PBEsol+DMFT gives a neutral O vacancy (site 1 of 2) in Ca3RuO6 [R-3] (supercell of 40 atoms) a largest lasting moment of a d shell in the paramagnet of 2.275 μB and a largest instantaneous moment of a d shell of 2.612 μB.
DFT (r2SCAN) gives an Ag-for-Pd substitution (14-fold site) in Pd3Si [I-4] (8.33% Ag substitution) a density of states within about 0.4 eV of the Fermi level of 0.382 states/eV per atom.
AM05 predicts that Pd3In [Pm-3m] has a density of states within about 0.4 eV of the Fermi level of 0.797 states/eV per atom.
hybrid DFT (HSE06) gives BaAgHgGa3 [P6_3/mmc] a calculated band gap of 0.00 eV.